Within transition-state theory on optB88-vdW//r2SCAN+rVV10, the reaction C4H3S* + H2 → thiophene + H* at a full inhibitor layer of thiophene (bound by thiophene → C4H3S* + ½ H2; 3.9 per nm²) on bare TiN(100) (1.78 nm² cell, gas at 10 Pa) (remark: r2SCAN+rVV10 missed its lab check on layers' densities and losses) is found to have an Arrhenius activation energy of the surface reaction starting from the adsorbed state at 250 °C of 0.61 eV, a log10 of the surface reaction rate constant relative to the adsorbed state, k in s⁻¹, T = 250 °C of 5.8, a log10(k_rev/s⁻¹) at 250 °C of 7.4 and a log10 of the reactive sticking coefficient at 250 °C of -8.0.
Within transition-state theory on HSE06-D3(BJ)//r2SCAN+rVV10, the reaction Mo(PhEt)2 → Mo(PhEt)* + PhEt (with further changes of bonds; Mo(PhEt)2 = bis(ethylbenzene)molybdenum) on dehydrated a-SiO2 (1.4 free OH nm⁻², strained and exposed Si) (10 Pa gas pressure, 1.45 nm² cell) (remark: r2SCAN+rVV10 missed its lab check on sticking probabilities; a lower path may exist; a spin crossing wasn't calculated; one patch of a glass that a learned potential made; other bonds change too; the path was followed in a higher electronic state; the saddle may be that of another motion; the slab has a lower form) is found to have an Arrhenius activation energy of the surface reaction starting from the adsorbed state at 250 °C of 1.28 eV, a log10 of the surface reaction rate constant relative to the adsorbed state, k in s⁻¹, T = 250 °C of 1.6, a log10(k_rev/s⁻¹) at 250 °C of 2.4 and a log10 of the reactive sticking coefficient at 250 °C of -8.2.
The reaction O-H* + ZrCl4 → O-ZrCl3* + HCl at a full inhibitor layer of (dimethylamino)trimethylsilane (bound by SiMe3(NMe2) + H* → SiC3H9* + C2H7N; 2.5 per nm²), less one molecule per cell, on a-HfO2 with an OH site density of 6.7 sites/nm² (10 Pa gas pressure, 1.19 nm² cell) was studied in transition-state theory on r2SCAN+rVV10 (remark: not checked against measurements; one patch of a glass that a learned potential made; with estimated vibrations), where its Arrhenius activation energy of the surface reaction starting from the adsorbed state at 250 °C equals 0.87 eV, its base-10 logarithm of the Arrhenius A factor for reaction from the adsorbed precursor state in s⁻¹ at 250 °C equals 13.1, its log10 of the surface reaction rate constant relative to the adsorbed state, k in s⁻¹, T = 250 °C equals 4.7, its log10(k_rev/s⁻¹) at 250 °C equals 9.8 and its log10 of the reactive sticking coefficient at 250 °C equals 0.0.
Within transition-state theory on optB88-vdW//r2SCAN+rVV10, the reaction [C4H9S]* + Ru(PhEt)(Et-chd) → [C4H9S]Ru(PhEt)* + Et-chd (Ru(PhEt)(Et-chd) = (1-ethyl-1,4-cyclohexadiene)(ethylbenzene)ruthenium) at a full inhibitor layer of butanethiol (bound by BuSH → C4H9S* + ½ H2; 6.1 per nm²), less one molecule per cell, on clean copper (111) surface (10 Pa gas pressure, 1.48 nm² cell) (remark: not checked against measurements; from a constrained structure, not a true saddle; its electronic state is in doubt; with estimated vibrations) is found to have an Arrhenius activation energy of the surface reaction starting from the adsorbed state at 250 °C of 3.83 eV, a log10 of the surface reaction rate constant relative to the adsorbed state, k in s⁻¹, T = 250 °C of -21.0 and a log10 of the reactive sticking coefficient at 250 °C of -32.3.
The reaction Ru(tmm)(CO)3 → Ru(tmm)(CO)2* + CO* (Ru(tmm)(CO)3 = tricarbonyl(trimethylenemethane)ruthenium) on Ru(0001), with a full layer of H in fcc hollows (1.01 nm² cell, gas at 10 Pa) was studied in transition-state theory on optB88-vdW//r2SCAN+rVV10 (remark: r2SCAN+rVV10 missed its lab check on sticking probabilities; another reaction may be faster), where its Arrhenius activation energy of the surface reaction starting from the adsorbed state at 250 °C equals 1.35 eV, its log10 of the surface reaction rate constant relative to the adsorbed state, k in s⁻¹, T = 250 °C equals -1.0, its log10(k_rev/s⁻¹) at 250 °C equals 2.8 and its lg(rf / s⁻¹) per site, reverse reaction excluded, T = 250 °C equals -9.2.